PBEsol ΔSCF on r2SCAN+rVV10 geometries predicts that a C atom (in a molecule with no bond to the surface; bonded to 3 H and O) of intact adsorbed MeOH on silanol-terminated SiO2 (α-cristobalite, (101) face) with 4.9 single ≡Si–OH sites per nm² (coverage = 0.61/nm2) (remark: its lab check passed, but had no case like this) has a core-level C 1s binding energy (from the vacuum level of the adsorbate-free surface, calibrated to one measured line) of 292.64 eV.